lanthanum yttrium oxide (LaYO3) (space group P3m1, trigonal), neutral vacancy on the O sublattice (12-fold site), 30-atom host supercell, chemical potentials taken from the elemental phases | MACE-MPA-0 (machine-learned potential) | defect formation energy: 5.89 eV
SnGe2SeTe2 (space group P3m1), (11-20) surface, 4.2 Å film | DFT (PBEsol) (remark: doubtful: it includes the strain energy of another functional's geometry) | surface energy σ: 0.31 J m-2
WGeSi (space group I4mm) | DFT (PBE) | density of states within about 0.2 eV of the Fermi energy: 0.177 states/eV per atom | average Fermi velocity: 4.777 10⁵ m/s | Hill-averaged shear modulus GH: 155.6 GPa | VRH Young's modulus: 369.1 GPa | elastic stiffness constant C11: 359.2 GPa | elastic stiffness constant C12: 125.1 GPa
WC-type tantalum nitride(11-20), 7.3 Å thick | DFT (PBEsol) | density of states within about 0.2 eV of the Fermi energy: 0.536 states/eV per atom
PdAu3(100) (space group I4/mmm, tetragonal), 4.1 Å thick | WC | density of states within about 0.2 eV of the Fermi energy: 0.472 states/eV per atom
NaSnBi2 (space group P4/mmm, tetragonal) | revTPSS | calculated energy band gap: 0.00 eV
CoNiSi4 (space group P4/mmm), (101) surface, 6.2 Å film | DFT (PBE) (remark: doubtful: it includes the strain energy of another functional's geometry) | surface energy σ: 1.28 J m-2
ThAl3 (space group P63/mmc) | r2SCAN+SOC | atomic volume: 21.2 A^3/atom
Li2PdH4 (space group I4/mmm) | DFT (PBE) | atomic volume: 9.5 A^3/atom
LiAlPI (space group R3m, rhombohedral) | DFT-LDA (remark: doubtful) | density of states within about 0.2 eV of the Fermi energy: 0.154 states/eV per atom
ordered Ga0.5Al0.5N (space group P3m1, trigonal) | r2SCAN meta-GGA | Hill-averaged shear modulus GH: 122.5 GPa | VRH Young's modulus: 306.3 GPa | elastic stiffness constant C11: 385.2 GPa | elastic stiffness constant C12: 135.9 GPa | elastic stiffness constant C13: 98.52 GPa | elastic stiffness constant C33: 404.8 GPa
TiNbRu4Al2 (space group R-3m, rhombohedral), Hf incorporated on the Nb sublattice, 1 out of 4 | DFT (PBE) (remark: doubtful: it includes the strain energy of another functional's geometry) | ΔE_sub: -0.15 eV
GeSi2N4 (space group P21/m), neutral Si-on-Ge antisite, 28-atom cell, from the pure elements | PET-OMat-S (machine-learned potential) | defect formation energy: -2.43 eV
Y2TaNbO8 (space group C2, monoclinic), neutral vacancy on the O sublattice (site 3 of 4), 24-atom host supercell, chemical potentials taken from the elemental phases | DFT (PBE) (remark: doubtful: it includes the strain energy of another functional's geometry) | defect formation energy: 6.28 eV
ordered Sn0.5Si0.5O2 (space group Cmmm, orthorhombic), biaxially strained by -1.5% in the (010) plane (tetragonal {110}) | DFT (PBEsol) | lattice constant a: 6.181 angstrom | lattice constant b: 6.460 angstrom | c-axis lattice parameter: 2.912 angstrom
AlAg3 (space group Pm-3m, cubic) | optB88-vdW | atomic volume: 17.4 A^3/atom
In3P2As(11-20) (space group P3m1, trigonal), 6.2 Å thick | DFT-LDA | EA: 4.87 eV
InGaAlN3 (space group Cm, monoclinic), Ge incorporated on the In sublattice (site 2 of 2), 1 out of 6 | DFT (PBE) | ΔE_sub: -0.03 eV
GeSb2SeTe3 (space group R3m, rhombohedral), 2D sheet, 1L | PET-OMat-S (machine-learned potential) (remark: doubtful: it includes the strain energy of another functional's geometry) | E_f: -0.11 eV per atom
WZ aluminum arsenide(11-20), 10.1 Å thick | DFT (PBEsol) | ionization potential: 5.46 eV; vs measured: AlAs (F-43m): ionisation energy = 6 eV
Bi3SbPO4Cl (space group Cm, monoclinic) | MACE-MPA-0 (machine-learned potential) | Hill-averaged shear modulus GH: 16.21 GPa | VRH Young's modulus: 41.65 GPa | highest zone-center phonon frequency of the computed cell: 536.5 cm-1
Sn2GeSi9 (space group P31m, trigonal) | DFT (PBEsol) | K0: 78 GPa
ordered Mg0.5Cd0.5F2 (space group P4/mmm, tetragonal) | DFT-LDA | electron effective mass m*: 0.44 m₀
silver chloride (AgCl), (001) thin film, thickness ≈ 11 Å, Na substituted for the outermost Ag | revPBE | ionization potential: 4.94 eV
LuGaO3 (space group R3c, rhombohedral) | r2SCAN meta-GGA | elastic stiffness constant C33: 185.3 GPa | elastic stiffness constant C44: 71.57 GPa | highest zone-center phonon frequency of the computed cell: 671.7 cm-1 | VRH Poisson's ratio: 0.298 | longitudinal sound speed in the polycrystalline material: 5.485 km/s | aggregate shear-wave velocity VS: 2.942 km/s
Ni3Sn3Bi (space group Cm, monoclinic) | DFT (PBEsol) (remark: without LO-TO splitting) | highest-frequency Γ mode without LO–TO splitting: 233 cm-1
HfAl(11-20) (space group P-6m2, hexagonal), 6.1 Å thick | DFT (PBEsol) | density of states within about 0.2 eV of the Fermi energy: 0.512 states/eV per atom
Nb6AlAu (space group Pm-3, cubic) | DFT-LDA | atomic volume: 17.1 A^3/atom
NaLaZr2O6 (space group Cmmm, orthorhombic) | DFT (PBE) | atomic volume: 13.9 A^3/atom
body-centered tetragonal zinc oxide(100), 5.5 Å thick | HSE06@PBE | calculated energy band gap: 3.27 eV; vs measured: bulk ZnO (P63mc): band gap = 3.2 eV (300 K)
WTiSi2 (space group P-6m2), (010) surface, 7.4 Å film | DFT-LDA | calculated energy band gap: 0.00 eV
Al2H3P3O9 (space group P63/m, hexagonal), N incorporated on the O sublattice (2-fold site), 1 out of 18 | DFT (PBE) | ΔE_sub: 5.21 eV